DFT results

| formula | system | functional | remark | result |
|---|---|---|---|---|
| Hf on Ru's site in amorphous Ru50Ti50 | mean over sites | PBEsol on r2SCAN geometries | not checked against measurements; a learned potential made the glass; only 2 sites gave a value; sites were chosen for an easy hop of the host's atom | binding energy to a neighbouring Ru vacancy (positive if they attract) -0.17 eV |
| Si substituted at the Ru position in non-crystalline Ru72B28 | mean over sites | PBEsol on r2SCAN geometries | not checked against measurements; a learned potential made the glass; some hops differ from the host atom's; sites were chosen for an easy hop of the host's atom | binding energy to a neighbouring Ru vacancy (positive if they attract) 0.16 eV |
| Nb substituted at the Ru position in non-crystalline Ru46W28N26 | mean over sites | PBEsol on r2SCAN geometries | not checked against measurements; a learned potential made the glass; only 1 site gave a value; sites were chosen for an easy hop of the host's atom | binding energy to a neighbouring Ru vacancy (positive if they attract) 0.35 eV; activation energy of the vacancy hop relative to Ru's own (barrier difference less binding) -1.24 eV |
| Pt on Ru's site in amorphous Ru50Ta50 | mean over sites | RPBE on r2SCAN geometries | not checked against measurements; a learned potential made the glass; only 2 sites gave a value; sites were chosen for an easy hop of the host's atom | binding energy to a neighbouring Ru vacancy (positive if they attract) 0.16 eV; barrier to hop into a neighbouring Ru vacancy 0.69 eV |
| Ga substituted at the Ru position in non-crystalline Ru70Ta30 | mean over sites | r2SCAN | not checked against measurements; a learned potential made the glass; sites were chosen for an easy hop of the host's atom | binding energy to a neighbouring Ru vacancy (positive if they attract) 0.24 eV; barrier to hop into a neighbouring Ru vacancy 0.21 eV |
| Re substituted at the Ru position in non-crystalline Ru50Ti50 | mean over sites | r2SCAN | not checked against measurements; a learned potential made the glass; sites were chosen for an easy hop of the host's atom | binding energy to a neighbouring Ru vacancy (positive if they attract) -0.03 eV; barrier to hop into a neighbouring Ru vacancy 0.72 eV |